{"formula": "a-InGaZnO4 obtained at a quenching rate of 270 K ps⁻¹", "case": "Zn atom (neighbours O at 1.87, 1.87, 2.07 and 2.08 Å; H at 1.85 Å; nearest metal Zn at 2.81 Å; 1.85 Å from the defect) at interstitial H (charge 0; as H on metal; nearest metals Zn at 1.7 Å, Zn at 1.9 Å, In at 2.7 Å, Ga at 2.9 Å and Ga at 3.1 Å)", "xc": "DFT (r2SCAN)", "remark": "a learned potential made the glass; the structure isn't a minimum in HSE06; the isotropic part lacks core polarization; this form is never the stable one in HSE06", "⁶⁷Zn Fermi contact coupling constant [MHz]": -49.1, "principal value of A(⁶⁷Zn) with the smallest magnitude [MHz]": -34.3, "intermediate-magnitude ⁶⁷Zn A-tensor principal component [MHz]": -43.5, "largest-magnitude principal component of the zinc-67 hyperfine interaction [MHz]": -69.6}
{"formula": "amorphous mixed oxide of indium, gallium and zinc in the atomic proportions 1:3:6", "case": "Zn atom (neighbours O at 1.87, 1.91, 1.93 and 2.24 Å; nearest metal Zn at 2.94 Å; 4.67 Å from the defect) at an O vacancy (charge +1; the missing O was bonded to 2 Ga and 2 Zn; nearest metals Ga at 1.8 Å, Zn at 2.2 Å, Zn at 2.4 Å, Ga at 3.0 Å and Zn at 3.1 Å)", "xc": "LAK on r2SCAN geometries", "remark": "not checked against measurements; a learned potential made the glass; it may ionize in a larger cell; the isotropic part lacks core polarization; this form is never the stable one in HSE06", "⁶⁷Zn Fermi contact coupling constant [MHz]": 33.0, "principal value of A(⁶⁷Zn) with the smallest magnitude [MHz]": 32.0, "intermediate-magnitude ⁶⁷Zn A-tensor principal component [MHz]": 32.4, "largest-magnitude principal component of the zinc-67 hyperfine interaction [MHz]": 34.7}
{"formula": "non-crystalline Ga-Zn oxide of metal composition Ga:Zn = 1:5", "case": "Zn atom (neighbours O at 1.87 and 1.89 Å; nearest metal Zn at 2.64 Å; 1.74 Å from the defect) with the most spin in its sphere at an O vacancy (charge +1; the missing O was bonded to 4 Zn; nearest metals Zn at 1.7 Å, Zn at 1.9 Å, Zn at 2.1 Å, Zn at 2.5 Å and Zn at 3.4 Å)", "xc": "HSE06 on r2SCAN geometries", "remark": "not checked against measurements; a learned potential made the glass; the isotropic part lacks core polarization; this form is never the stable one in HSE06", "⁶⁷Zn Fermi contact coupling constant [MHz]": 234, "principal value of A(⁶⁷Zn) with the smallest magnitude [MHz]": 222, "intermediate-magnitude ⁶⁷Zn A-tensor principal component [MHz]": 227, "largest-magnitude principal component of the zinc-67 hyperfine interaction [MHz]": 254}
{"formula": "non-crystalline Ga-Zn oxide of metal composition Ga:Zn = 1:1", "case": "Zn atom (neighbours O at 1.94 and 2.05 Å; H at 1.63 Å; nearest metal Ga at 2.54 Å; 1.63 Å from the defect) at an O vacancy holding one H (charge 0; as H on metal; the missing O was bonded to 1 Ga and 3 Zn; nearest metals Zn at 1.7 Å, Zn at 2.0 Å, Ga at 2.2 Å, Zn at 2.7 Å and Ga at 3.3 Å)", "xc": "DFT (r2SCAN)", "remark": "not checked against measurements; a learned potential made the glass; the isotropic part lacks core polarization; this form is never the stable one in HSE06", "⁶⁷Zn Fermi contact coupling constant [MHz]": 155, "principal value of A(⁶⁷Zn) with the smallest magnitude [MHz]": 142, "intermediate-magnitude ⁶⁷Zn A-tensor principal component [MHz]": 144, "largest-magnitude principal component of the zinc-67 hyperfine interaction [MHz]": 179}